Simulation summary

* ordered W0.5Mo0.5S1.5Se0.5, substitutional As on the S site (As(S)) (site 2 of 3) in a sheet, 8.33% As doping: HSE06 (remark: doubtful) total spin magnetic moment of the cell 0.000 Bohr magnetons, maximum local spin moment 0.000 Bohr magnetons
* ordered Sn0.5Ge0.5Se2 (P2/m, monoclinic): rev-vdW-DF2 average volume per atom 24.5 A^3/atom